{"formula": "magnesium aluminum tin oxide (MgAl₂SnO₆)", "sg": "R3", "xc": "PBEsol", "bulk modulus [GPa]": 192}
{"formula": "YBiO₂S", "sg": "P3m1", "xc": "PBEsol", "bulk modulus [GPa]": 117}
{"formula": "NaGeAs", "sg": "P6₃mc", "xc": "PBEsol", "bulk modulus [GPa]": 37}
{"formula": "In6PSb5", "sg": "C222", "xc": "PBEsol", "bulk modulus [GPa]": 46}
{"formula": "cesium nitrite", "sg": "C2", "xc": "GAM", "bulk modulus [GPa]": 15}
{"formula": "In2Au4AsBi", "sg": "I4/mmm", "xc": "PBEsol", "bulk modulus [GPa]": 87}
{"formula": "Ag₂HgSnSe₂S₂", "sg": "C2", "xc": "PET-OMAD-S+D3(BJ) (machine-learned potential)", "bulk modulus [GPa]": 55}
{"formula": "calcium magnesium aluminum selenide (Ca₂MgAl₂Se₆)", "sg": "P1", "xc": "PBEsol", "bulk modulus [GPa]": 26}
{"formula": "In₄GeSb₂S", "sg": "I-42m", "xc": "PET-MAD-S 1.6+D3(BJ) (machine-learned potential)", "bulk modulus [GPa]": 49}
{"formula": "Mo6PtCu", "sg": "Pm-3", "xc": "PET-OMAD-S (machine-learned potential)", "bulk modulus [GPa]": 250}
{"formula": "V-Mo-Al compound V₄MoAl", "sg": "P4/mmm", "xc": "HSE06", "bulk modulus [GPa]": 194}
{"formula": "Na₂ZnGeSe₄", "sg": "Pc", "xc": "PET-MAD-S 1.6 (machine-learned potential)", "bulk modulus [GPa]": 20}
{"formula": "Y2AuO2", "sg": "I4/mmm", "xc": "HSE06", "bulk modulus [GPa]": 89}
{"formula": "Ag-In-Sn compound AgInSn₂", "sg": "P4/mmm", "xc": "HISS", "bulk modulus [GPa]": 50}
{"formula": "Cd4As5P3", "sg": "P2", "xc": "PBEsol", "bulk modulus [GPa]": 48}
{"formula": "TaRuFe4", "sg": "F-43m", "xc": "PBEsol", "bulk modulus [GPa]": 241}